Crystal; Case; Method; Remark; Result
orthorhombic (Pca2_1) HfO₂(001) ferroelectric capacitor with W(110) electrodes at zero bias; 8 cation planes thick, bcc W strained to fit the film, abrupt single-domain model, polarization counted from cubic fluorite, with 1/2 O removed and 1/2 N added for each outermost cation at its top interface, polarized away from the top interface, planes counted from the interface that the polarization points away from; r2SCAN+rVV10; not checked against measurements; "average Bader charge of the cations in cation plane 7 2.65 e; average Bader charge of the cations in cation plane 8 2.28 e"
atomic F on the Rh(111) surface; the most weakly bound atom of an adsorbed layer of 5.3 F atoms/nm² (3 per cell), with the others left on the surface, most stable site; rev-vdW-DF2; -; "perpendicular height of fluorine measured from the outermost atoms of the clean surface 1.59 angstrom; shortest F–Rh distance 2.25 angstrom; distance d_F–F to the nearest neighbouring F of the overlayer 4.66 angstrom; QTAIM charge of F -0.60 e"
cubic diamond (carbon); O–Sn defect pair (O_C–Sn_C), charge -1, spin 1/2, about C1 symmetry, nucleus: C with 3 C at 1.48 to 1.50 Å and 1 Sn at 2.52 Å, with the most spin; DD-PBE0 on HSE06 geometries; -; "isotropic ¹³C hyperfine coupling constant 138 MHz; axial component b of the carbon-13 hyperfine tensor (A∥ = a + 2b) 71.6 MHz; spin density integrated over the atom's Voronoi cell 0.598 electrons"
surface reaction ZrBr₄* + SiH₃* → ZrBr₃* + SiH₃Br* on an Si-terminated (021) slab of ZrSi₂ (axes c < a < b); -; harmonic transition-state theory on optB88-vdW//rev-vdW-DF2; "the same calculation in rev-vdW-DF2 missed its lab check on barriers; the saddle is only one stage's, and another may be higher; a lower path, on which other bonds change too, may exist; the barrier may be too low, as DFT didn't follow the whole path; DFT didn't follow the whole path"; "log10 of the forward rate constant in site⁻¹ s⁻¹ at 200 °C and unit coverages -3.0; log10 of the forward rate constant in site⁻¹ s⁻¹ at 300 °C and unit coverages -0.2; log10 of the forward rate constant in site⁻¹ s⁻¹ at 400 °C and unit coverages 1.8; log₁₀(k_−1/s⁻¹), reverse step, per site with θ = 1 for each reacting adsorbate, T = 300 °C 6.5"